gaseous FeH(CO)4, name: tetracarbonylhydridoiron by binary-encounter-Bethe (BEB) theory on Hartree-Fock orbitals with an ωB97M-V threshold (remark: not checked against measurements; its ionization threshold is unsure) → Maxwellian-averaged ionization rate coefficient at an electron temperature of 2 eV 2.2e-16 m³/s, Maxwellian-averaged ionization rate coefficient at an electron temperature of 3 eV 1.6e-15 m³/s, Maxwellian-averaged ionization rate coefficient at an electron temperature of 5 eV 1.1e-14 m³/s